Simulation summary

Compound, Symmetry, System, Functional, Calculated smallest direct gap [eV]
BeNaSb(11-20) surface, P63/mmc, 4.1 Å film, PBEsol, 1.643